r2SCAN predicts that L21 Co2MnSi (ε_biax = +1% in the (001) plane, all other strains zero) (remark: without LO-TO splitting) has a highest Γ-point phonon frequency of 315 1/cm.